Simulation summary

r²SCAN+U run on LaCuO3 (Fd-3m) finished: net moment per magnetic atom with spins free to turn = 0.00 μB
r²SCAN+U run on TiV₃O₈ (#1) finished: net moment per magnetic atom with spins free to turn = 1.00 μB
r²SCAN+rVV10 run on BiFeO₃ (#185) finished: net moment per magnetic atom with spins free to turn = 0.00 μB
r2SCAN run on Mg₂Fe₂SnRu₂O₁₂ (#12) finished: net moment per magnetic atom with spins free to turn = 0.00 μB
r²SCAN+U run on Cu₂FeRh₃O₇ (#160) finished: net moment per magnetic atom with spins free to turn = 0.00 μB
r²SCAN+U run on CaCu₄Mn₂O₈ (#139) finished: net moment per magnetic atom with spins free to turn = 0.67 μB
r2SCAN run on IrTeO6 (R-3) finished: net moment per magnetic atom with spins free to turn = 0.00 μB
r²SCAN+U run on usovite-type Ba₂CaCoFe₂F₁₄ finished: net moment per magnetic atom with spins free to turn = 2.33 μB
r²SCAN+U run on gamma-Cu₂V₂O₇ finished: net moment per magnetic atom with spins free to turn = 0.00 μB
r2SCAN run on Ca3FeO5 (P63/mmc) finished: net moment per magnetic atom with spins free to turn = 0.00 μB